Simulation summary

[DFT-r2SCAN] Hf₂CN (I4₁/amd, tetragonal): magnetic moment = 0.00 μB/atom
[r2SCAN+U] CuTiCl6 (P-421m): crystallographic density D_x = 2.27 g cm⁻³, signed distance to the hull of all other phases (positive above) = 50 meV atom⁻¹, total density of states (TDOS) at E_F = 0.07 per eV per atom